Calculated properties

* Te8Ti3Zr, neutral Zr antisite on the Ti site (Zr_Ti) in a sheet, supercell of 36 atoms: HISS (remark: doubtful: this k-mesh is coarse for a metal) work function 4.85 eV
* Ru2IrSi3 (P4/mmm): DFT-r2SCAN formation energy -0.50 eV per atom
* BiSbSc2Te6 (Pm), ultrathin sheet, thickness 1 layer: HSE06+D3 cleavage energy 0.32 J/m²
* GeIn4La3 (I4/mcm), Sb atom occupying a Ge lattice site (Sb_Ge), 1 of 4 replaced: MS-PBEl (remark: doubtful: it includes the strain energy of another functional's geometry) substitution energy -0.93 eV
* Ca5Bi3O12 (P-62m), neutral Ca vacancy (7-fold site), 40-atom cell: DFT-HSE06 density of states within about 0.4 eV of the Fermi level 0.000 states/eV per atom
* NaBa4CuC2O10 (I-42m), neutral C vacancy, 36-atom cell: MS-B86bl computed gap between filled and empty levels 0.843 eV
* S6Sn2Zr (P-31m): PET-OMAD-S+D3(BJ) (machine-learned potential) bulk modulus 39 GPa
* N3Sc2Y (P2_1/m): DFT-r2SCAN formation energy -2.07 eV per atom
* AuBa2La (P4mm), (110) facet, film 13.8 angstroms in thickness: BEEF-vdW density of states within about 0.2 eV of the Fermi level 1.609 states/eV per atom
* Ir4Rh (I4/m): DFT-HSE06 (remark: doubtful: it includes the strain energy of another functional's geometry) formation energy -0.01 eV per atom
* Hg3STe2 (Cmc2_1): DFT-PBEsol shear modulus (Hill average) 14.03 GPa, Young's modulus (Hill average) 38.24 GPa, Poisson's ratio (Hill average) 0.363, longitudinal speed of sound in a polycrystal 2.874 km/s, transverse speed of sound in a polycrystal 1.332 km/s, elastic Debye temperature 142.0 K
* B2CeCo3 (P6/mmm), neutral missing Co atom (v_Co), supercell of 36 atoms: N12 density of states within about 0.4 eV of the Fermi level 1.042 states/eV per atom
* CoGeNiZn (F-43m), neutral Ge antisite on the Ni site (Ge_Ni), supercell of 32 atoms: DFT-r2SCAN mean outward shift of the defect site's first shell of neighbours 0.107 Å, largest shift of a host atom 0.138 Å
* Au4Cu4In (I4/m): DFT-r2SCAN density of states within about 0.2 eV of the Fermi level 0.235 states/eV per atom
* Al8Fe4Zr (I4/mmm), neutral Fe antisite on the Al site (Fe_Al) (12-fold site), supercell of 26 atoms: DFT-r2SCAN density of states within about 0.4 eV of the Fermi level 0.426 states/eV per atom, spin polarisation near the Fermi level -21.19 %, net spin moment of the cell 16.55 μB, largest spin moment on one atom 2.697 μB
* Hf5Si4 (P4_12_12), Ta atom occupying a Hf lattice site (Ta_Hf) (6-fold site), 1 of 20 replaced: optPBE-vdW (remark: doubtful: it includes the strain energy of another functional's geometry) substitution energy 0.13 eV
* In2IrZn (P6_3/mmc): DFT-r2SCAN lattice constant a 4.442 Å, lattice constant c 8.609 Å
* Au2F8Mg (C2/m), ultrathin sheet, 2-layer-thick film: HSE06+D3 electron affinity 5.56 eV
* CF2Ti2 MXene, ultrathin sheet, 2-layer-thick film: DFT (LDA) work function 4.99 eV
* LuMoO6Ra2 (Fm-3m): DFT-HSE06 (remark: doubtful: it includes the strain energy of another functional's geometry) formation energy -2.74 eV per atom
* S6Se4Sn5, N atom occupying a S lattice site (N_S) (site 2 of 3) in a sheet, 1 of 12 replaced: r²SCAN+rVV10 (remark: doubtful) electron affinity 5.58 eV
* As2CuYb (P4/nmm), (100) facet, film 7.8 angstroms in thickness: HSEsol work function 4.63 eV
* HfO2, (100)-oriented slab, ~7 Å thick: rev-vdW-DF2 computed band gap 3.81 eV
* BaCaCuBiO5 (P4mm), K substituting for Ca, 1 in 4: DFT-r2SCAN density of states within about 0.4 eV of the Fermi level 0.149 states/eV per atom, spin polarisation near the Fermi level -16.71 %, largest spin moment on one atom 0.152 μB